Computed values

Task: estimate the r2SCAN result for ZrNiGa in P-62m, #189.
Answer: lowest Drude plasma frequency in any crystal direction 0.89 eV, maximum plasma frequency over all directions 4.80 eV, RMS Fermi velocity vF,rms 4.15 10⁵ m/s, ρ × λ 25.2 10⁻¹⁶ Ω m², minimum ρλ over the transport axes 9.1 10⁻¹⁶ Ω m² and product of bulk resistivity and mean free path along the least favourable axis 228.7 10⁻¹⁶ Ω m²

Task: estimate the r2SCAN result for LiRhGa2 in Fm-3m.
Answer: lowest Drude plasma frequency in any crystal direction 7.58 eV, maximum plasma frequency over all directions 7.58 eV, Fermi velocity 9.31 10⁵ m/s, ρ × λ 8.2 10⁻¹⁶ Ω m², minimum ρλ over the transport axes 8.2 10⁻¹⁶ Ω m² and product of bulk resistivity and mean free path along the least favourable axis 8.2 10⁻¹⁶ Ω m²

Task: estimate the PBEsol result for TiNiP in Pnma, #62.
Answer: lowest Drude plasma frequency in any crystal direction 1.85 eV, maximum plasma frequency over all directions 2.49 eV, RMS Fermi velocity vF,rms 1.77 10⁵ m/s, ρ × λ 20.2 10⁻¹⁶ Ω m², minimum ρλ over the transport axes 14.7 10⁻¹⁶ Ω m² and product of bulk resistivity and mean free path along the least favourable axis 26.9 10⁻¹⁶ Ω m²

Q: What does r2SCAN give for La4As3Te in Cmmm, #65?
A: The lowest Drude plasma frequency in any crystal direction is 3.13 eV, the maximum plasma frequency over all directions is 3.33 eV, the RMS Fermi velocity vF,rms is 6.78 10⁵ m/s, the ρ × λ is 32.4 10⁻¹⁶ Ω m², the minimum ρλ over the transport axes is 30.8 10⁻¹⁶ Ω m² and the product of bulk resistivity and mean free path along the least favourable axis is 34.5 10⁻¹⁶ Ω m².

Task: estimate the PBE result for LiIr2Ga in Fm-3m.
Answer: lowest Drude plasma frequency in any crystal direction 8.00 eV, maximum plasma frequency over all directions 8.00 eV, RMS Fermi velocity vF,rms 6.22 10⁵ m/s, ρ × λ 5.6 10⁻¹⁶ Ω m², minimum ρλ over the transport axes 5.6 10⁻¹⁶ Ω m² and product of bulk resistivity and mean free path along the least favourable axis 5.6 10⁻¹⁶ Ω m²

Q: What does PBE give for HfTiRe2 in Fm-3m, #225?
A: The lowest Drude plasma frequency in any crystal direction is 7.31 eV, the maximum plasma frequency over all directions is 7.31 eV, the RMS Fermi velocity vF,rms is 6.99 10⁵ m/s, the ρ × λ is 6.9 10⁻¹⁶ Ω m², the minimum ρλ over the transport axes is 6.9 10⁻¹⁶ Ω m² and the product of bulk resistivity and mean free path along the least favourable axis is 6.9 10⁻¹⁶ Ω m².

Task: estimate the r2SCAN result for LaOs2Si2 in I4/mmm, #139.
Answer: lowest Drude plasma frequency in any crystal direction 3.42 eV, maximum plasma frequency over all directions 5.49 eV, RMS Fermi velocity vF,rms 5.49 10⁵ m/s, ρ × λ 16.2 10⁻¹⁶ Ω m², minimum ρλ over the transport axes 10.0 10⁻¹⁶ Ω m² and product of bulk resistivity and mean free path along the least favourable axis 23.4 10⁻¹⁶ Ω m²

Task: estimate the PBE result for Ba4CdGe6 in P-6m2, #187.
Answer: lowest Drude plasma frequency in any crystal direction 1.46 eV, maximum plasma frequency over all directions 2.49 eV, RMS Fermi velocity vF,rms 2.88 10⁵ m/s, ρ × λ 45.6 10⁻¹⁶ Ω m², minimum ρλ over the transport axes 27.1 10⁻¹⁶ Ω m² and product of bulk resistivity and mean free path along the least favourable axis 69.2 10⁻¹⁶ Ω m²

Q: What does r2SCAN give for Ti36Al20N21 in P3m1, #156?
A: The lowest Drude plasma frequency in any crystal direction is 0.01 eV, the maximum plasma frequency over all directions is 3.87 eV, the ρ × λ is 19.8 10⁻¹⁶ Ω m², the minimum ρλ over the transport axes is 13.2 10⁻¹⁶ Ω m², the RMS Fermi velocity vF,rms is 3.38 10⁵ m/s and the plasma frequency anisotropy ωp,mid/ωp,min is 12.9.

Task: estimate the r2SCAN result for PaRuGa2 in Cmcm, #63.
Answer: lowest Drude plasma frequency in any crystal direction 2.78 eV, maximum plasma frequency over all directions 3.61 eV, RMS Fermi velocity vF,rms 3.26 10⁵ m/s, ρ × λ 16.1 10⁻¹⁶ Ω m², minimum ρλ over the transport axes 13.1 10⁻¹⁶ Ω m² and product of bulk resistivity and mean free path along the least favourable axis 20.8 10⁻¹⁶ Ω m²

Task: estimate the PBE result for AcIrB in Cmce, #64.
Answer: lowest Drude plasma frequency in any crystal direction 2.03 eV, maximum plasma frequency over all directions 2.35 eV, RMS Fermi velocity vF,rms 3.11 10⁵ m/s, ρ × λ 34.9 10⁻¹⁶ Ω m², minimum ρλ over the transport axes 28.3 10⁻¹⁶ Ω m² and product of bulk resistivity and mean free path along the least favourable axis 40.3 10⁻¹⁶ Ω m²

Q: What does PBE give for Y3Sc3RuTe2 in P-62m, #189?
A: The lowest Drude plasma frequency in any crystal direction is 1.58 eV, the maximum plasma frequency over all directions is 1.71 eV, the RMS Fermi velocity vF,rms is 1.55 10⁵ m/s, the ρ × λ is 32.1 10⁻¹⁶ Ω m², the minimum ρλ over the transport axes is 29.7 10⁻¹⁶ Ω m² and the product of bulk resistivity and mean free path along the least favourable axis is 33.5 10⁻¹⁶ Ω m².